Calculated properties

## K2PbSnTe4 (I-42m, #121)
r²SCAN+rVV10 shifted to the HSE06 gap results
theoretical absorption threshold measured from the band-gap energy: 1.01 eV
direct-transition absorption onset at α = 10 × 10⁴ cm⁻¹: 1.94 eV
coefficient of direct absorption for 589 nm light: 44 per μm
theoretical maximum power conversion efficiency of a 0.5 μm thick solar cell from direct absorption: 9.1 %

## C$_{12}$H$_{12}$N$_4$S$_2$ (P2$_1$/c)
r²SCAN+rVV10 results
mean Bader charge on carbon atoms: 0.33 e
mean Bader charge on hydrogen atoms: 0.08 e
mean Bader charge on nitrogen atoms: -1.28 e
mean Bader charge on sulfur atoms: 0.11 e

## Ga$_3$Pt$_4$ScY$_2$ (P$\bar{4}$m2)
DFT (r2SCAN) results
bare Drude plasma energy: 3.45 eV
smallest principal value of unscreened ħω_p: 2.78 eV
energy of the lowest plasmon mode: 13.49 eV
plasmonic quality factor −ε$_1$/ε$_2$ at 633 nm: 0.10
fraction of incident sunlight absorbed by an opaque specimen: 43 %
visible light transmittance of a 10 nm film: 32 %

## C$_{21}$H$_{16}$N$_2$O (Cc)
r²SCAN+rVV10 results
electric field gradient V$_{zz}$ at O: -12.7 ×10²¹ V/m²
(V$_{xx}$ − V$_{yy}$)/V$_{zz}$ at the O site: 0.80
magnitude of C$_Q$(O): 7.87 MHz
highest zero-field quadrupole resonance frequency of the O nuclei: 2.15 MHz

## C$_5$H$_4$N$_2$O$_3$S$_2$ (P$\bar{1}$)
r²SCAN+rVV10 results
mean Bader charge on carbon atoms: 0.74 e
mean Bader charge on hydrogen atoms: 0.51 e
mean Bader charge on oxygen atoms: -1.23 e
mean Bader charge on nitrogen atoms: -1.33 e
mean Bader charge on sulfur atoms: 0.31 e

## RhNiScSi$_2$ (I$\bar{4}$m2)
hybrid DFT (HSE06) results
theoretical VBM–CBM gap: 0.00 eV

## Os$_2$CoF$_{12}$ (P$\bar{1}$)
r²SCAN+U+rVV10 results
electric field gradient V$_{zz}$ at Co: 9.57 ×10²¹ V/m²
(V$_{xx}$ − V$_{yy}$)/V$_{zz}$ at the Co site: 0.11
magnitude of C$_Q$(Co): 97.2 MHz
highest zero-field quadrupole resonance frequency of the Co nuclei: 20.8 MHz

## NiAs-type TiAs
DFT (r2SCAN) results
Drude plasma energy ħΩ_p: 3.50 eV
Fermi velocity v$_F$ (rms): 3.18 ×10⁵ m/s
figure of merit ρ$_{0λ}$: 13.5 ×10⁻¹⁶ Ω m²
minimum plasma energy ħω_p: 2.95 eV
ħω_p (max): 4.40 eV
ρ$_{0λ}$ along the best axis: 9.00 ×10⁻¹⁶ Ω m²

## Ga$_2$Au$_4$Sc$_3$ (C2/m)
DFT (r2SCAN) results
DOS at E$_F$: 0.42 per eV per atom

## BaTl$_2$O$_2$ (R$\bar{3}$m)
r²SCAN+rVV10 results
electron effective mass: 0.28 m₀

## BaAg2BiP (P4/nmm)
r²SCAN+rVV10 results
interband imaginary permittivity ε″ at 3 eV: 16
interband imaginary permittivity ε″ at 5 eV: 6.2

## K4AuICl2 (P2/m)
r²SCAN+rVV10 results
occupation n_3p per K atom: 6.0
occupied K 3p band center relative to the valence band maximum: -12.72 eV
occupation n_5d per Au atom: 9.9
occupied Au 5d band center relative to the valence band maximum: -1.14 eV
occupation n_5p per I atom: 5.7
occupied I 5p band center relative to the valence band maximum: -1.23 eV